First-principles data

1. LaCu4Ni (Cmmm, #65): PBEsol crystal density 8.406 g/cm³, average nearest-neighbour interatomic distance 2.546 Å, unit cell dimension a 5.071 Å, b-axis length 8.812 Å, lattice parameter c 3.995 Å, average distance from Ni to its 6 nearest neighbors 2.489 Å
2. GaB6As (C2), neutral As interstitial, 32-atom cell, from the pure elements: rSCAN (remark: doubtful: it includes the strain energy of another functional's geometry) E_f 2.18 eV
3. In5GaN6 (P3m1), neutral N vacancy (site 6 of 6), 36-atom cell, from the pure elements: LDA (remark: doubtful: it includes the strain energy of another functional's geometry) E_f 2.31 eV
4. TaTiSi2(010) slab (Pmc21, #26), 5.0-Å-thick slab: r²SCAN+SOC WF 4.50 eV
5. RbKGeF6(11-20) slab (P3m1, #156), 11.7-Å-thick slab: PBE electron affinity (EA) 2.54 eV
6. ordered Si1.5Ge0.5C(100) slab (I-4m2, #119), 8.2-Å-thick slab: PBE average nearest-neighbour interatomic distance 1.961 Å, slab thickness between the outermost nuclei 8.094 Å, shortest interatomic distance d_min 1.815 Å
7. full-Heusler CrCo2Al(110) slab, 8.0-Å-thick slab: WC (remark: doubtful) density of electronic states g(E) within roughly 0.2 eV on either side of the Fermi level 1.143 states/eV per atom, spin polarization near EF 53.06 %, largest local spin magnetic moment μ_spin 2.271 μ_B
8. zinc blende AlAs: PBE theoretical max. energy gap near EF 1.492 eV, theoretical E_gap (HOMO-LUMO) 1.492 eV; vs lab value: band gap 2.23 eV (zincblende, 0 K)